Compound, Case, Theory, Remark, Stable charge across the gap of 4H-SiC [e]
H interstitial near the Al₂O₃/4H-SiC(0001) interface, "0.2 Å past interface 2 into amorphous Al₂O₃ on the 4H-SiC(000-1) C face, bonds to 1 C when charged +1, to 1 C when charged -1", TASK, one site in one model; shallow levels aren't counted; includes a wider rearrangement of the stack, -1
C on Si's site near the interface of nitrided SiO2 on 4H-SiC(11-20), 0.9 Å into the 4H-SiC from interface 1, TASK, one site in one model; shallow levels aren't counted, 0.00